Simulation summary

isolated slab with 8 metal-atom layers built from bulk P21/c Hf<sub>0.5</sub>Zr<sub>0.5</sub>O<sub>2</sub> in the (-101) orientation, 5 H<sub>2</sub>O adsorbed on each side of the slab per 35 Å² cell, alternating Hf and Zr cation planes / r²SCAN+rVV10 (remark: not checked against measurements) / surface stress f along the 5.21 Å cell axis (f > 0 for tension) -0.26 N/m / surface stress component perpendicular to the 5.21 Å axis (positive in tension) 1.76 N/m